DFT results

Within r2SCAN meta-GGA, a (3 0 1) slab of AgNi4O8 (silver nickel oxide) (I4/m) is found to have a surface energy γ of 1.71 J m-2.
Within r2SCAN meta-GGA, La2Ni3 (R-3m) is found to have a largest local moment of 0.29 μ_B, a spontaneous magnetization of 0.17 T and an absolute DOS spin polarization at E_F of 36 %.
Within r2SCAN meta-GGA, Ga15V48BC15N (P1) is found to have a bulk elastic modulus of 200 GPa.
Sm2MnScO6 (P-1) was studied in r2SCAN+U, where its formation energy per atom equals -3.44 eV per atom.
Within r2SCAN+rVV10, NaPaO3 (sodium protactinium oxide) (R3c) is found to have a D_calc of 6.89 g/cm3, a formation energy with respect to competing phases of 29 meV per atom and a cohesion energy of 6.63 eV per atom.
The (11-22) surface of PtTl2 (P63/mmc) was studied in r2SCAN meta-GGA, where its surface energy γ equals 0.16 J m-2.
Al2SbAs (Pmm2) was studied in r2SCAN+rVV10, where its mean atomic volume equals 25.8 Å³/atom.
La7Cu8RhO16 (P-1) was studied in r2SCANh, where its calculated minimum vertical gap between the valence and conduction bands equals 1.97 eV, its D_calc equals 5.59 g/cm3 and its formation energy with respect to competing phases equals 48 meV per atom.
Within r2SCAN meta-GGA, Mg4NiRh6As6 (magnesium nickel rhodium arsenide) (P42/mmc) is found to have a bulk elastic modulus of 146 GPa.
A (0 0 1) slab of Ca2IrAs (calcium iridium arsenide) (Amm2) was studied in RPBE (remark: relaxed again to an a axis 16% longer than its try's), where its E_ads(C) from RPBE equals 1.33 eV.
Within r2SCAN meta-GGA, Pt3AsTe5 (P31m) is found to have a bulk elastic modulus of 46 GPa.
Co2Ge3 (cobalt germanide) (C2/c) was studied in r2SCAN meta-GGA, where its calculated E_gap equals 0.00 eV.
A neutral S vacancy in Tm5SiS5 (C2/m) (S-rich) was studied in r2SCAN meta-GGA, where its formation energy E_f equals 5.06 eV.
Within G₀W₀@r2SCAN (with r2SCAN's spin-orbit coupling added), AlBeGe2AsTe (P3m1) is found to have a calculated direct QP gap (G₀W₀+SOC) of 1.55 eV and a smallest vertical gap minus band gap by single-shot GW including spin-orbit effects of 0.05 eV.
B2ONF (Cmcm) was studied in r2SCAN+rVV10, where its net magnetization equals 0.00 μ_B/atom.
MoW3Pt2Mg2S16 (Cmm2) was studied in r2SCAN+rVV10, where its net magnetization equals 0.00 μ_B/atom.
LiRhGeO4 (P4122) was studied in HSE06 hybrid DFT, where its mean atomic volume equals 10.3 Å³/atom.
CaSiO3 (Cmcm) was studied in r2SCAN meta-GGA, where its net magnetization equals 0.00 μ_B/atom.
Within r2SCAN meta-GGA, BaSr9Be4Ti2N12 (P4/nmm) is found to have a net magnetization of 0.00 μ_B/atom.
K7LiPb8O12 (R3) was studied in r2SCAN meta-GGA, where its D_calc equals 6.11 g/cm3, its formation energy with respect to competing phases equals 33 meV per atom and its cohesion energy equals 3.68 eV per atom.
Within r2SCAN meta-GGA, Mo3Ta2Ti2Si2N10 (R3m) is found to have a formation energy per atom of -1.11 eV per atom.
the Pd-Pt-Au compound Pd2Pt4Au3 (Immm) was studied in r2SCAN meta-GGA, where its formation energy per atom equals -0.03 eV per atom.
AcMg3Sb3 (actinium magnesium antimonide) (R-3) was studied in HSE06 hybrid DFT, where its calculated E_gap equals 1.36 eV.
A (4-3-11) slab of Au12As (gold arsenide) (R-3) (slab: large) was studied in the study of adsorption in BEEF-vdW (on RPBE's structures), where its BEEF-vdW ensemble spread in ΔE_ads(HCOO) equals 0.30 eV.